Computed values

* CoFe4GaO8 [P21]: r²SCAN+U magnetic moment 0.86 μ_B/atom
* BaCaRe₂N₄ [P4/mmm, tetragonal]: r2SCAN meta-GGA magnetic moment 0.00 μ_B/atom
* GeTa2O6 [C2/c]: GGA-PBE magnetic moment 0.00 μ_B/atom
* Ta₂Os₄IrPt [I4/mmm, tetragonal]: GGA-PBE magnetic moment 0.00 μ_B/atom